Computed values

crystal  symmetry  system  functional  mean distance to the nearest neighbour [Å]  height between the outermost atoms [Å]  lattice constant a [Å]
skippenite (Bi2Se2Te)  R-3m  sheet, 1 layer  r2SCAN+D3(BJ)  2.938  7.275  4.217